Hf3Ni12Zn [P4/mmm] by DFT (r2SCAN) => total ms (with SOC) 1.18 μB per formula unit
Y-Cu-Sn compound Y3Cu6Sn5 [Immm] by DFT (r2SCAN) => absorption cross section per unit volume of a small sphere in water from 400 to 700 nm 14 μm²/μm³, absorption cross section per unit volume of a small sphere in water from 700 to 1350 nm 4.3 μm²/μm³
Ti3Fe2Sn3 [P-62m] by DFT (r2SCAN) => plasma energy 2.30 eV, √⟨v_F²⟩ 3.24 ×10⁵ m/s, ρ0 × λ 30.9 ×10⁻¹⁶ Ω m², smallest intraband plasma frequency 1.68 eV, largest principal plasma frequency 3.20 eV, resistivity–mean free path product along the best axis 16.6 ×10⁻¹⁶ Ω m²
Zr-Zn-Ga compound Zr2Zn3Ga [Fmmm] by DFT (r2SCAN) => stiffness matrix element C11 180 GPa, stiffness matrix element C12 75.7 GPa, stiffness matrix element C13 77.4 GPa, stiffness matrix element C22 237 GPa, stiffness matrix element C23 55.6 GPa, stiffness matrix element C33 228 GPa